compound  symmetry  system  method  remark  result
Ag3Au  Fmmm  -  PET-MAD-S 1.6 (machine-learned potential)  -  cell volume per atom 18 Å3/atom
Rb3YCl6  R-3  -  r²SCAN  without LO-TO splitting  highest optical phonon frequency at Γ 265 cm⁻¹
VRuFe4  F-43m  -  TPSS  doubtful  magnetic moment per atom 1.2 μ_B/atom
TaScPb2O6  P4/mmm  -  r²SCAN  -  cell volume per atom 13 Å3/atom
AlCsTe2  C2/c  -  GAM  -  directionally averaged hole effective mass (harmonic mean) 0.962 m_0
Pd5Mg  Cmmm  at 1.5 GPa  r²SCAN  -  frequency of the lowest Γ-point optical mode (negative values denote imaginary frequencies) 118.1 cm⁻¹
TaNi5  P-62m  -  PBEsol+DMFT  -  largest lasting magnetic moment of any d shell in the paramagnetic regime 0.097 μB; largest equal-time local magnetic moment of any d shell 1.038 μB; mass enhancement m*/m 1.414
BiSb3Te4S2  Pm  -  r2SCAN+D4  -  CBM effective mass 0.10 m_0
Ag2SnS2Se  Cmc21  -  PET-OMat-S (machine-learned potential)  -  heat of formation -0.3 eV per atom
Cs2NaKSe2  P4mm  -  DFT-LDA  -  CBM effective mass 0.34 m_0
Sc2CaO4  P2_1/m  -  DFT-LDA  doubtful: it includes the strain energy of another functional's geometry  heat of formation -3.7 eV per atom
PtRh  P4/nmm  -  SCAN  -  cell volume per atom 14 Å3/atom
ZrLiKF6  P312  -  HSE  doubtful  directionally averaged hole effective mass (harmonic mean) 7.759 m_0
PtIrMoTa  Pmmm  -  MACE-MPA-0 (machine-learned potential)  -  bulk modulus K 293 GPa
Al2SrSe4  I422  -  PBE0  -  theoretical minimum vertical band gap 4.734 eV
RbKMgH4  I4mm  at 5 GPa  r²SCAN  -  static relative permittivity 6